DFT results

* MgMnO2 (space group P21/m): r2SCAN+U pressure derivative of the band gap 25.4 meV/GPa, theoretical derivative of the band gap with respect to ln V -4.11 eV, theoretical dE_g^dir/d ln V -4.14 eV, logarithmic volume derivative of the magnetic moment 0.10, bulk modulus of elasticity 162 GPa
* C12H24Cl2CuN4O18Sr2 (space group P-1): r2SCAN+rVV10 pressure derivative of the band gap 65.8 meV/GPa, theoretical derivative of the band gap with respect to ln V -1.37 eV, theoretical dE_g^dir/d ln V -1.32 eV, bulk modulus of elasticity 20.9 GPa